{"formula": "AlZn₃Pt₄La₂", "sg": "P4̄m2", "case": "neutral point defect La_Pt (site 2 of 3), 30-atom supercell, elemental reference states", "xc": "r2SCAN-L", "remark": "doubtful: it includes the strain energy of another functional's geometry", "formation energy [eV]": 2.37}
{"formula": "Pt₉Ti₂Ge", "sg": "P4/mmm", "case": "point defect Au_Pt (site 1 of 4), on 1 of 18 sublattice sites", "xc": "r2SCAN+rVV10", "density of states N(E) averaged over approximately E_F ± 0.4 eV [states/eV per atom]": 0.534}
{"formula": "W₃Ta₃C₂N₄", "sg": "P3m1", "case": "neutral point defect V_C (next to 6 W), 48-atom supercell", "xc": "r2SCAN", "mean radial displacement of the defect's first coordination shell (positive outward) [Å]": -0.019, "largest host-atom relaxation distance [Å]": 0.028}
{"formula": "Na₂RaSiS₄", "sg": "I4̄2m", "xc": "MS-B86bl", "mean atomic volume [Å³ per atom]": 26.3}